First-principles data

Calculations on gaseous Mo(OtBu)4 with ωB97M-V//PBE0-D3(BJ) (remark: a ground state's spin is unsure) yield a ground-state spin multiplicity of 1.
Calculations on gaseous GeBr3 with ωB97M-V//PBE0-D3(BJ) yield a ground-state spin multiplicity of 2.
With ωB97M-V//ωB97X-D3(BJ), we obtain for gaseous W(NH2)2⁺ (cation of: diamidotungsten) a ground-state spin multiplicity of 4.
Calculations on gaseous Zn(OSiMe3)⁺ (rearranged, cation of: (trimethylsiloxo)zinc) with ωB97M-V//ωB97X-D3(BJ) yield a ground-state spin multiplicity of 1.
Calculations on gaseous InMe(NHtBu)⁻ (anion of: (tert-butylamido)(methyl)indium) with ωB97M-V//ωB97X-D3(BJ) yield a ground-state spin multiplicity of 1.
With ωB97M-V//ωB97X-D3(BJ), we obtain for gaseous Ir(acac)(chd)⁻ (anion of: (acetylacetonato)(1,3-cyclohexadiene)iridium) a ground-state spin multiplicity of 2.
Calculations on gaseous Sc(NH2)2⁻ (anion of: diamidoscandium) with ωB97M-V//ωB97X-D3(BJ) yield a ground-state spin multiplicity of 1.
Calculations on gaseous TaI2 (name: tantalum diiodide) with ωB97M-V//ωB97X-D3(BJ) (remark: a ground state's spin is unsure) yield a ground-state spin multiplicity of 4.